crystal & space group & theory & result \\
\hline
tetragonal Mg2IrCu & P4/mmm, #123 & DFT (r2SCAN) & density of states at the Fermi level with spin-orbit coupling 0.32 per eV per atom; SOC-corrected cohesive energy 3.67 eV per atom \\
rhombohedral Pt5Sn & R32, #155 & DFT (r2SCAN) & density of states at the Fermi level with spin-orbit coupling 0.68 per eV per atom \\
tetragonal SrTiNbIr2 & I-4m2, #119 & DFT (r2SCAN) & density of states at the Fermi level with spin-orbit coupling 0.62 per eV per atom \\
rhombohedral Pu6VO12 & R-3, #148 & DFT (r2SCAN) & density of states at the Fermi level with spin-orbit coupling 0.86 per eV per atom \\
Pb2As2Po5 & P-3m1 & r2SCAN+rVV10 & density of states at the Fermi level with spin-orbit coupling 0.06 per eV per atom \\
monoclinic Hf4InAl & C2/m, #12 & DFT (r2SCAN) & density of states at the Fermi level with spin-orbit coupling 0.47 per eV per atom \\
trigonal Rh3Sn2 & P-3m1, #164 & DFT (r2SCAN) & density of states at the Fermi level with spin-orbit coupling 0.28 per eV per atom \\
monoclinic Li2NpZr2S6 & C2/m, #12 & DFT (r2SCAN) & density of states at the Fermi level with spin-orbit coupling 0.34 per eV per atom \\
Mg6IrAg3 & P21/m & DFT (r2SCAN) & density of states at the Fermi level with spin-orbit coupling 0.30 per eV per atom \\
rhombohedral NiPd2AuAl4 & R-3m, #166 & DFT (r2SCAN) & density of states at the Fermi level with spin-orbit coupling 0.27 per eV per atom \\
Ti4Ta2Nb2Mo & P-1 & DFT (r2SCAN) & density of states at the Fermi level with spin-orbit coupling 1.27 per eV per atom \\
tetragonal Hf2MnCo2Al5 & P4/mbm, #127 & DFT (r2SCAN) & density of states at the Fermi level with spin-orbit coupling 0.44 per eV per atom; SOC-corrected cohesive energy 4.71 eV per atom \\
orthorhombic Mo2Rh5Ir & Amm2, #38 & DFT (r2SCAN) & density of states at the Fermi level with spin-orbit coupling 0.78 per eV per atom \\
hexagonal Zr5SiBi3 & P63/mcm, #193 & DFT (r2SCAN) & density of states at the Fermi level with spin-orbit coupling 0.50 per eV per atom \\
tetragonal Ni5GaBi & P4/mmm, #123 & DFT (r2SCAN) & density of states at the Fermi level with spin-orbit coupling 0.52 per eV per atom \\
rhombohedral Y8Bi3Te4Se & R-3m, #166 & r2SCAN+rVV10 & density of states at the Fermi level with spin-orbit coupling 0.36 per eV per atom \\
orthorhombic Pd2Pt5Bi & Pbam, #55 & DFT (r2SCAN) & density of states at the Fermi level with spin-orbit coupling 0.86 per eV per atom \\
ZrBeHg & Cmcm & DFT (r2SCAN) & density of states at the Fermi level with spin-orbit coupling 0.38 per eV per atom \\
tetragonal RhPt12In3 & P4/mmm, #123 & DFT (r2SCAN) & density of states at the Fermi level with spin-orbit coupling 0.76 per eV per atom \\
orthorhombic La5TeS4 & Immm, #71 & r2SCAN+rVV10 & density of states at the Fermi level with spin-orbit coupling 0.57 per eV per atom \\
monoclinic Ba2GaSn2 & C2/m, #12 & DFT (r2SCAN) & density of states at the Fermi level with spin-orbit coupling 0.31 per eV per atom \\
trigonal HfTi4Se10 & P-3m1, #164 & r2SCAN+rVV10 & density of states at the Fermi level with spin-orbit coupling 0.14 per eV per atom \\
orthorhombic NiAu14In & Amm2, #38 & DFT (r2SCAN) & density of states at the Fermi level with spin-orbit coupling 0.33 per eV per atom \\
monoclinic Sc2Mg3Pt4 & C2/m, #12 & DFT (r2SCAN) & density of states at the Fermi level with spin-orbit coupling 0.28 per eV per atom; SOC-corrected cohesive energy 4.72 eV per atom \\
cubic ScPdAuIn & F-43m, #216 & DFT (r2SCAN) & density of states at the Fermi level with spin-orbit coupling 0.47 per eV per atom \\
monoclinic Zr2TaSe6 & C2/m, #12 & r2SCAN+rVV10 & density of states at the Fermi level with spin-orbit coupling 0.31 per eV per atom \\
tetragonal Zr5CrSb2 & I4/mcm, #140 & DFT (r2SCAN) & density of states at the Fermi level with spin-orbit coupling 0.75 per eV per atom \\
tetragonal ThCd2Sn & P4/mmm, #123 & DFT (r2SCAN) & density of states at the Fermi level with spin-orbit coupling 0.49 per eV per atom \\
tetragonal SmIr2Si2 & P4/nmm, #129 & DFT (r2SCAN) & density of states at the Fermi level with spin-orbit coupling 0.45 per eV per atom \\
monoclinic Rb2Cu2MnTe4 & C2/m, #12 & r2SCAN+rVV10 & density of states at the Fermi level with spin-orbit coupling 0.31 per eV per atom \\
orthorhombic La2AuGa3 & Pmm2, #25 & DFT (r2SCAN) & density of states at the Fermi level with spin-orbit coupling 0.64 per eV per atom \\
trigonal Ba3CdTe2O9 & P-3m1, #164 & DFT (r2SCAN) & density of states at the Fermi level with spin-orbit coupling 0.013 per eV per atom \\